At the r2SCAN+rVV10 level, a shorted FeCAP made of (001)-oriented Pca21 ZrO₂ and Mo(110) electrodes (8 cation planes thick, bcc Mo strained to fit the film, abrupt single-domain model, polarization counted from cubic fluorite, with 1/2 O added and 1/2 H added for each outermost cation at its top interface, polarized away from the top interface, at the interface that the polarization points away from) (remark: not checked against measurements) shows a d_int (last cation plane of the film to first plane of the electrode) of 3.08 Å, a rumpling of the electrode's first atomic plane of 0.42 Å, a QTAIM charge per unit area on the closer half of the electrode of 7.84 e/nm², an average atoms-in-molecules (AIM) charge q(H) of the film's outermost hydrogen of -0.45 e, an average atoms-in-molecules (AIM) charge q(O) of the film's outermost oxygen of -1.22 e and a maximum height of the film's H atoms above its outermost cation plane of 2.41 Å. According to r2SCAN+rVV10, a short-circuited asymmetric capacitor of tetragonal PbTiO₃ (001) (P4mm) on SrRuO₃(001) with SrO termination, topped by Al(001) (17 cation planes thick, ending in TiO2, cubic perovskite SrRuO3 and fcc Al strained to fit the film, abrupt single-domain model, polarized away from the top interface, reached by spontaneous reversal from the opposite polarity, at the interface that the polarization points away from) (remark: not checked against measurements; an electrode reconstructed; the film reconstructed here) has a d_int (last cation plane of the film to first plane of the electrode) of 2.28 Å, a rumpling of the electrode's first atomic plane of 0.00 Å, a QTAIM charge per unit area on the closer half of the electrode of 7.02 e/nm², an average atoms-in-molecules (AIM) charge q(O) of the film's outermost oxygen of -1.43 e and a maximum height of the film's O atoms above its outermost cation plane of 0.44 Å. At the r2SCAN+rVV10 level, a shorted FeCAP made of (001)-oriented Pca21 Hf₀.₅Zr₀.₅O₂ and Mo(110) electrodes (8 cation planes thick, ordered alloy, bcc Mo strained to fit the film, abrupt single-domain model, polarization counted from cubic fluorite, with Mo in place of all the outermost cations and 1 O added for each outermost cation at its top interface, polarized away from the top interface, at the interface that the polarization points away from) (remark: not checked against measurements; the film became distorted at an interface; the film reconstructed here) shows a d_int (last cation plane of the film to first plane of the electrode) of 2.63 Å, a rumpling of the electrode's first atomic plane of 0.38 Å, a QTAIM charge per unit area on the closer half of the electrode of 7.95 e/nm², an average atoms-in-molecules (AIM) charge q(O) of the film's outermost oxygen of -1.04 e and a maximum height of the film's O atoms above its outermost cation plane of 1.35 Å. At the r2SCAN+rVV10 level, a shorted FeCAP made of (111)-oriented Pca21 Hf₀.₅Zr₀.₅O₂ and Ru(0001) electrodes (6 cation planes thick, ordered alloy, hcp Ru strained to fit the film, abrupt single-domain model, polarization counted from cubic fluorite, with Al in place of the metal of the electrode's first plane at its top interface, polarized away from the top interface, at the interface that the polarization points toward) (remark: not checked against measurements) shows a d_int (last cation plane of the film to first plane of the electrode) of 2.77 Å, a rumpling of the electrode's first atomic plane of 0.16 Å, a QTAIM charge per unit area on the closer half of the electrode of -0.95 e/nm², an average atoms-in-molecules (AIM) charge q(O) of the film's outermost oxygen of -1.27 e and a maximum height of the film's O atoms above its outermost cation plane of 0.77 Å.